V2NbSi (P42/mmc, #131); DFT-r2SCAN; bulk modulus: 198 GPa
AlSiS3 (R-3), temperature: 300; r2SCAN+rVV10; lattice thermal conductivity in its best direction at 300 K by the Boltzmann equation in r2SCAN: 18.68 W/(m K); mean lattice thermal conductivity with one isotope of each element at 300 K by the Boltzmann equation in r2SCAN: 13.46 W/(m K); share of the heat-carrying phonons' scattering that is by four-phonon collisions at 300 K by the Boltzmann equation in r2SCAN: 4.2 %; free path beyond which half of the heat is carried at 300 K by the Boltzmann equation in r2SCAN: 58.5 nm; lattice thermal conductivity along a at 300 K by the Boltzmann equation in r2SCAN: 18.68 W/(m K); lattice thermal conductivity along b at 300 K by the Boltzmann equation in r2SCAN: 18.68 W/(m K)